First-principles data

[DFT (r2SCAN)] MoSiAs (space group P4/nmm): volumetric mass density = 7.17 g/cm³, cohesion energy = 4.64 eV atom⁻¹, total DOS at the Fermi energy = 0.556 per eV per atom
[DFT (PBE)] BeB2O4 (space group Pmn21): formation energy = -2.4 eV atom⁻¹
[hybrid DFT (HSE06)] cubic antiperovskite Ca3SnO: computed energy band gap = 0.4 eV
[r2SCAN+U] Li4V3O8 (space group R-3m): formation energy = -2.4 eV atom⁻¹
[DFT (PBE)] K2SnBi2 (space group Ibam): volume = 44 Å^3/atom
[r2SCAN+D3] Nb3SI7 (space group P3m1): volumetric mass density = 5.87 g/cm³, energy relative to competing phases = -34 meV atom⁻¹
[DFT (r2SCAN)] LiNiF4 (space group I41md): formation energy = -2.4 eV atom⁻¹
[rev-vdW-DF2] RbSnClF2 (space group Cm): volume = 25 Å^3/atom